Simulation summary

[rev-vdW-DF2//r²SCAN+rVV10] H/Si(001)-(2×1) with ε∥ = +1.5%, reaction H(g) + H* → H2(g) (abstraction by a radical) at a surface Si atom, 2.44 nm² simulation cell (remark: not checked against measurements): ΔE_rxn from the separated reactants to the separated products = -1.29 eV, reaction energy from separated reactants to adsorbed products, before desorption = -1.33 eV, desorption energy of the gaseous product = 0.05 eV
[optB88-vdW//rev-vdW-DF2] reaction Ru(tmm)* + O* → Ru(CH2C(CH)CH2)* + OH* on Ru(10-11), tmm: trimethylenemethane (remark: this method puts whole depositions too far uphill): reaction energy for separately adsorbed reactants and products = 0.39 eV
[r²SCAN+rVV10//rev-vdW-DF2] bond cleavage in adsorbed CH2NH yielding CHNH* + H* on the Mo/Si termination of tetragonal MoSi2(110) (remark: not checked against measurements): reaction energy for separately adsorbed reactants and products = 0.01 eV
[r²SCAN+rVV10] clean Cu(111), etch step Cl2(g) → 2 Cl (each on 3 Cu) (Cl2 breaking its Cl-Cl bond), in-plane supercell area: 0.88 nm2 (remark: not checked against measurements): reaction energy from the separated reactants to the product = -4.60 eV
[r²SCAN+rVV10//rev-vdW-DF2] cyclo[C(CH)CHCHCHCH](ads) + O(ads) → cyclo[C(C)CHCHCHCH](ads) + OH(ads) on Ir(111) (remark: not checked against measurements): reaction energy for separately adsorbed reactants and products = 0.25 eV
[optB88-vdW//r²SCAN+rVV10] clean W(110), reaction MoF6 → MoF4* + F* + F*, 1.13 nm² periodic slab model (remark: not checked against measurements): ΔE_rxn (separated reactants → adsorbed products, surface annealed) = -5.12 eV
[rev-vdW-DF2//r²SCAN+rVV10] Cu2O(100) with 5.6 bridging OH per nm² (a model of copper's native oxide), reaction [C2H3O2]* + Ru(EtCp)2 → EtCp* + [C2H3O2]Ru(EtCp)* (Ru(EtCp)2 = bis(ethylcyclopentadienyl)ruthenium) at a full inhibitor layer of acetic acid (bound by AcOH + OH* → C2H3O2* + H2O; 5.6 per nm²), 1.43 nm² cell (remark: not checked against measurements; a surface atom is drawn up, over an unknown barrier): ΔE, separated reactants → adsorbed products = 3.74 eV
[RPBE//rev-vdW-DF2] reaction TaH2(Cp)* → TaH2* + (Cp)* on N-terminated ε-TaN(10-11) (remark: this method puts whole depositions too far uphill): reaction energy for separately adsorbed reactants and products = 1.74 eV
[r²SCAN+rVV10//rev-vdW-DF2] elementary step CHOH* → CH* + OH* over the Si termination of C49-TiSi2(021) indexed with a < c < b (remark: not checked against measurements): reaction energy for separately adsorbed reactants and products = -2.44 eV
[rev-vdW-DF2] the reaction CH3O* → CH3* + O* on Ru/Si-terminated CsCl-type RuSi(110) (remark: not checked against measurements): reaction energy for separately adsorbed reactants and products = -0.23 eV
[rev-vdW-DF2] surface reaction SiH3N(C(CH3)(NCH3))(CH3)(ads) → Me-amd(ads) + SiH3(ads) on CoSi(100) (Co/Si termination), Me-amd: N,N'-dimethylacetamidinate (remark: not checked against measurements): reaction energy for separately adsorbed reactants and products = -0.35 eV
[RPBE//rev-vdW-DF2] reaction cyclo[CH(SiCl2)CHCHCHCH]* → (Cp)* + SiCl2* on Ni/Si-terminated NiSi(010) (axes b < a < c) (remark: not checked against measurements): reaction energy for separately adsorbed reactants and products = -0.34 eV
[r²SCAN+rVV10] hydroxylated wz-ZnO(0001) with 5.6 bridging OH per nm², reaction O-H* + SiH3(NiPr2) → O-SiH3* + HNiPr2 (first ligand exchange), 1.08 nm² simulation cell (remark: not checked against measurements; the polar slab has an unscreened field): ΔE_rxn from the separated reactants to the separated products = -0.09 eV, reaction energy ΔE, separated reactants → separated products, at the most favorable site found = -0.97 eV, reaction energy from separated reactants to adsorbed products, before desorption = -1.20 eV, desorption energy of the gaseous product = 1.11 eV
[optB88-vdW//rev-vdW-DF2] SiBrI(a) → SiBr(a) + I(a) on the Si-terminated (10-12) face of NbSi2 (remark: not checked against measurements): reaction energy for separately adsorbed reactants and products = -0.94 eV
[r²SCAN+rVV10//rev-vdW-DF2] the reaction CH2* → CH* + H* on Si-terminated Mo3Si(110) (remark: not checked against measurements): reaction energy for separately adsorbed reactants and products = 0.35 eV
[r²SCAN+rVV10//rev-vdW-DF2] SiCl2CH2CHCH2(ads) → SiClCH2CHCH2(ads) + Cl(ads) on Ni-terminated δ-Ni2Si(100) (axes b < a < c) (remark: not checked against measurements): reaction energy for separately adsorbed reactants and products = 0.01 eV
[optB88-vdW//rev-vdW-DF2] CHC(C)O(a) → CCO(a) + CH(a) on the molybdenum (110) surface (remark: not checked against measurements): reaction energy for separately adsorbed reactants and products = -0.80 eV
[r²SCAN+rVV10] glassy Hf2Si2O5N2, reaction Hf-N + NH3 → Hf-NH2 + H-N of one molecule with one Hf-N bond, attack on Hf bonded to 4 O and 2 N, cleaving one typical 2.38 Å bond to N that carries 2 Si and 2 Hf, at 94°, 96° and 141° to that bond (remark: this method missed its lab check on reaction energies; a learned potential made the glass; other bonds change too; the search is unsure in glasses with a metal): reaction energy ΔE referenced to the isolated molecule and the bare glass, negative if favorable = 0.66 eV
[r²SCAN on r²SCAN+rVV10 geometries] glassy Y2Si2O7, reaction Y-O + HF → Y-F + H-O of one molecule with one Y-O bond, min. found across such bonds (remark: the same calculation in r2SCAN+rVV10 missed its lab check on reaction energies; a learned potential made the glass; the search is unsure in glasses with a metal; the attacked bond doesn't fully break): reaction energy ΔE referenced to the isolated molecule and the bare glass, negative if favorable = -2.14 eV
[rev-vdW-DF2] CH2CC(a) → CHCC(a) + H(a) on RhAl(110)-Al/Rh (remark: not checked against measurements): reaction energy for separately adsorbed reactants and products = 0.36 eV
[r²SCAN on r²SCAN+rVV10 geometries] glassy Si4O5N2, reaction Si-O + NH3 → Si-NH2 + H-O of one molecule with one Si-O bond, one site picked for a low-lying TS, d(Si–O) = 1.65 Å, ∠Si–O–Si = 91°, attacked Si bound to 2 O + 2 N, leaving O to 2 Si (remark: the same calculation in r2SCAN+rVV10 missed its lab check on reaction energies; a learned potential made the glass): reaction energy ΔE referenced to the isolated molecule and the bare glass, negative if favorable = -0.17 eV
[HSE06-D3(BJ)//r²SCAN+rVV10] amorphous MoO3 with 4.1 OH per nm² (a model of molybdenum's native oxide), reaction O-H* + Ru(acac)2(CO)2 → O-Ru(acac)(CO)2* + Hacac (Ru(acac)2(CO)2 = bis(acetylacetonato)dicarbonylruthenium), 1.46 nm² cell (remark: not checked against measurements; one patch of a glass that a learned potential made): ΔE_rxn (separated reactants → separated products) = -0.78 eV
[RPBE//rev-vdW-DF2] dissociation of adsorbed SiClI3 into adsorbed SiI3 and an adsorbed Cl atom on Si-terminated PtSi(011) (axes b < a < c) (remark: not checked against measurements; a pose with a barely broken bond is lower): reaction energy for separately adsorbed reactants and products = -1.56 eV
[optB88-vdW//r²SCAN+rVV10] amorphous SiO2 with 4.1×10¹⁴ OH/cm², reaction [C4H9O3P]H* + Hf(NMe2)4 → [C4H9O3P]Hf(NMe2)3* + HNMe2 (Hf(NMe2)4 = tetrakis(dimethylamido)hafnium) at a full inhibitor layer of butylphosphonic acid (bound by BuPO3H2 + OH* → PC4H10O3* + H2O; 3.4 per nm²), 1.45 nm² periodic slab model (remark: not checked against measurements; a chelated product may be lower; one patch of a glass that a learned potential made; the slab has a lower form): ΔE, separated reactants → adsorbed products = -2.76 eV, ΔE_rxn (separated reactants → separated products) = -2.09 eV